Computed values

## Co₅Pt₇ (space group Cm)
r²SCAN results
volume per atom: 13.8 A^3/atom